First-principles data

1. Rb2CaVF6 (#225): r²SCAN+U magnetic moment per atom 0.00 Bohr magnetons per atom
2. MgPt (#123): DFT-r2SCAN ε″ (interband, 0.5 eV) 36, ε″ (interband, 0.75 eV) 25, ε″ (interband, 1 eV) 21, ε″ (interband, 1.25 eV) 19, ε″ (interband, 1.5 eV) 19, ε″ (interband, 2 eV) 15